Computed values

| Crystal | Symmetry | System | Theory | Remark | Result |
|---|---|---|---|---|---|
| BaLaCuS3(010) | P21/m | film 8.1 angstroms in thickness | HSE06 | - | CBM depth below vacuum 2.32 eV |
| SnPS3 | R-3 | - | r2SCAN+rVV10 | - | harmonic average of the effective mass of holes over crystal directions 0.681 m_e |
| CoAuSn2 | P-3m1 | Cu substituting for Au, 16.7% Cu | r²SCAN | - | DOS near E_F (about ±0.4 eV) 0.551 states/eV per atom |
| Nb2Co3Cu | R-3m | neutral Nb vacancy, 24-atom cell, from the pure elements | OFR2 | doubtful: it includes the strain energy of another functional's geometry | formation enthalpy 2.24 eV |
| Sb2SSeTe | C2/m | - | r2SCAN+rVV10 | doubtful: it includes the strain energy of another functional's geometry | E_form -0.25 eV/atom |
| Sr2AuAg3Al4 | P-4m2 | neutral interstitial Sr (Sr_i), 30-atom supercell | r²SCAN | - | DOS near E_F (about ±0.4 eV) 0.405 states/eV per atom |
| LaAu3In4 | P4/mmm | Pd incorporated on the Au sublattice (Pd_Au) (5-fold site), substituted fraction x = 1/12 | HSE06 | - | DOS near E_F (about ±0.4 eV) 0.369 states/eV per atom |
| ZnHfN2 | P3m1 | Ge substituting for N (6-fold site), 1 in 18 | r2SCAN+D3(BJ) | - | net spin magnetization integrated over the cell 1 Bohr magnetons; largest on-site spin moment 0.190 Bohr magnetons |
| ordered Li3PTe3.5Se0.5 | Pm | - | PET-OMat-S (machine-learned potential) | - | Hill-averaged shear modulus G_H 7.25 GPa; aggregate Young's modulus Y (VRH) 19.37 GPa; highest zone-center phonon frequency of the computed cell 374.8 cm^-1; Poisson's ratio (Voigt–Reuss–Hill average) 0.335; longitudinal wave speed c_L in a polycrystal 2.778 km s⁻¹; polycrystalline transverse sound velocity 1.383 km s⁻¹ |
| Ca3N2(10-11) | P-3m1 | film 8.9 angstroms in thickness | HSE06 | - | CBM depth below vacuum 1.30 eV |
| Ba3Hf2VO9 | P-3m1 | neutral O vacancy (Vac_O) (next to 2 Hf), 30-atom supercell | LDA | - | spin polarization around the Fermi energy 80.61 %; net spin magnetization integrated over the cell 3.574 Bohr magnetons; largest on-site spin moment 1.439 Bohr magnetons |
| Sc2Rh5CuB2 | P4/mbm | - | optB88-vdW | - | DOS near E_F (about ±0.4 eV) 0.493 states/eV per atom |
| Mn5Si3-type Y5Si3 | - | Ca incorporated on the Y sublattice (Ca_Y) (15-fold site), x_Ca = 10% | OFR2 | - | DOS near E_F (about ±0.4 eV) 0.597 states/eV per atom |
| Bi4Sb2Se4Te5 | Cm | atomically thin sheet, 2-layer | HSE06+D3 | - | average nearest-neighbour interatomic distance 2.904 Å; thickness between the outermost atoms 17.70 Å; mean interlayer spacing ⟨d⟩ 10.26 Å |
| ordered Cd0.8Hg0.2Se0.4Te0.6 | R3m | - | SG4 | - | computed bandgap energy 0.00 eV |
| Sc3GeS2(11-20) | P-3m1 | film 3.7 angstroms in thickness | PBEsol | - | electron work function 3.68 eV |
| epsilon-FeSi | P213 | Ti incorporated on the Fe sublattice (Ti_Fe), x_Ti = 6.25% | r²SCAN | - | cell parameter a 4.457 Å; mean dopant-site bond length (CN = 13) 2.593 Å; change in cell volume per atom 3.726 % |
| Cu2SnBr6 | - | neutral Cu-on-Sn antisite in a sheet, 36-atom cell | HSE06 | - | CBM depth below vacuum 6.38 eV |
| VPtSe4 | C2/m | - | rVV10 | - | DOS near E_F (about ±0.4 eV) 0.479 states/eV per atom; spin polarization around the Fermi energy 50.66 %; largest on-site spin moment 1.129 Bohr magnetons |
| SrCoNiP2 | I-4m2 | - | PBEsol | - | cell parameter a 3.798 Å; c 11.13 Å |
| CaYAuAg | F-43m | (110) surface, 5.0 Å film | PBEsol | - | surface energy 0.82 J m⁻² |
| TaWCr2 | Fm-3m | - | r2SCAN+rVV10 | - | DOS near E_F (about ±0.2 eV) 0.566 states/eV per atom; average Fermi velocity 5.312 10⁵ m/s |
| ordered Ba0.5Ca0.5F(10-10) | R-3m | film 5.0 angstroms in thickness | r²SCAN | - | average nearest-neighbour interatomic distance 2.261 Å; film thickness (nucleus to nucleus) 4.174 Å; min. internuclear distance 2.118 Å |
| Cs2KAu3C6 | C2/m | - | r²SCAN | - | average distance from Cs to its 8 nearest neighbors 3.393 Å; average distance from K to its 8 nearest neighbors 3.224 Å |
| Fe2Ga3 | P-3m1 | - | PBEsol | - | DOS near E_F (about ±0.2 eV) 0.667 states/eV per atom; spin polarization around the Fermi energy -57.65 %; Hill-averaged shear modulus G_H 61.98 GPa; aggregate Young's modulus Y (VRH) 159.2 GPa; C11 206.4 GPa; C12 107.0 GPa |
| LaCu2Au | Cmcm | - | HSEsol | - | K_0 81 GPa |
| Al2MoO6(001) | P42/mnm | film 4.3 angstroms in thickness | PBEsol | - | surface energy 1.89 J m⁻² |
| Sc2Rh4ZnGa | P4/mmm | neutral Rh-on-Sc antisite defect (Rh_Sc) (site 1 of 2), relative to the pure elements, supercell of 32 atoms | r²SCAN | - | formation enthalpy 2.95 eV |
| ordered Mg0.125Cd0.375Hg0.5Te | Pm | Bi incorporated on the Hg sublattice (Bi_Hg) (site 1 of 4), substituted fraction x = 1/8 | r²SCAN | - | cell parameter a 8.001 Å; cell parameter along the b axis 4.713 Å; c 15.25 Å; mean dopant-site bond length (CN = 4) 3.044 Å; change in cell volume per atom 2.004 % |
| La2Rh3AuGa4 | P-4m2 | - | PBEsol | - | DOS near E_F (about ±0.4 eV) 0.714 states/eV per atom |
| Ti2Zr2Se7Te | Pm | - | r2SCAN+rVV10 | - | average distance from Zr to its 6 nearest neighbors 2.691 Å |
| MgCu2GeSe4 | I-42m | - | PET-OMat-S (machine-learned potential) | - | K_0 56 GPa |